crystal & space group & method & elastic constant C11 [GPa] & elastic constant C12 [GPa] & elastic constant C13 [GPa] & elastic constant C33 [GPa] & elastic constant C44 [GPa] & elastic constant C66 [GPa] \\
\hline
tetragonal AgPt6Rh & P4/mmm & r2SCAN & 314 & 193 & 202 & 310 & 98.3 & 96.0 \\